PBEsol gives ZrTi4N5 (space group C2/m) (-3% uniaxial strain along [010]) a lattice constant a of 10.15 Å, a lattice constant b of 2.934 Å, a lattice constant c of 7.495 Å, a density of 6.048 g/cm³, a mean distance to the nearest neighbour of 2.077 Å and a shortest distance from Ti to its first shell of neighbours of 2.056 Å.